Simulation summary

r2SCAN meta-GGA run on CoAl2 (I4/mmm) finished: lowest zone-center optical phonon frequency (negative if imaginary) = 241.6 1/cm
EAM (force field) run on cubic Mo6CoCu (Pm-3) (remark: without LO-TO splitting) finished: maximum zone-center phonon frequency (no LO-TO splitting) = 353 1/cm
DFT (PBEsol) run on rhombohedral Ag3AsSe3 (R3c) finished: average electron effective mass = 0.38 m_e
PET-MAD-S 1.6 (machine-learned potential) run on trigonal TiTaN2 (P3m1) finished: mean atomic volume = 12.4 A^3/atom
DFT (PBE) run on orthorhombic MnFeNi2 (Pmmm), under biaxial strain of +1% in the (100) plane finished: computed energy gap = 0.00 eV
rSCAN run on wurtzite ZnSe (P63mc), under biaxial strain of +1.5% in the (0001) plane finished: computed energy gap = 1.86 eV [observed: unstrained ZnSe (wurtzite, P63mc): band gap = 2.8 eV]
DFT (PBEsol) run on Ge2SiC (Cm), +4.5% uniaxial strain along [001], other dimensions held finished: D(E) averaged from about 0.2 eV below to about 0.2 eV above E_F = 0.117 states/eV per atom, elastic strain energy = 19.57 meV/atom, axial stress under uniaxial loading (tensile positive) = 8.530 GPa
DFT (PBEsol) run on arsenopyrite FeAsS finished: d_min(As–first shell) = 2.347 Å, maximum first-shell As–neighbour separation r_max = 2.384 Å
DFT (PBE) run on HfNbS4, sheet finished: work function Φ = 5.41 eV
revTPSS run on hexagonal YRu3Si2 (P6/mmm), under biaxial strain of -1.5% in the (11-20) plane finished: D(E) averaged from about 0.2 eV below to about 0.2 eV above E_F = 0.860 states/eV per atom
DFT (PBE) run on tetragonal Ba2Fe2OS2F2 (I4/mmm), -2.4% [001] uniaxial strain finished: total magnetic moment per atom = 0.87 Bohr magnetons per atom
DFT (PBEsol) run on cubic AlPt (Pm-3m), keeping the NiPt lattice finished: D(E) averaged from about 0.2 eV below to about 0.2 eV above E_F = 0.310 states/eV per atom